Simulation summary

Calculations on CGe in Pmm2, No. 25 with DFT (r2SCAN) yield a theoretical density of 5.732 g/cm3, an average nearest-neighbor distance of 1.937 Å, an a-axis length of 3.229 Å, a b-axis lattice constant of 3.238 Å, a cell length c of 9.383 Å and a mean distance d_avg of the 4 nearest atoms from the C site of 1.940 Å. Calculations on Ge9C5 in R3m with DFT (r2SCAN) yield a theoretical density of 5.758 g/cm3, an average nearest-neighbor distance of 2.103 Å, an a-axis length of 3.211 Å, a cell length c of 69.14 Å and a mean distance d_avg of the 4 nearest atoms from the C site of 1.937 Å.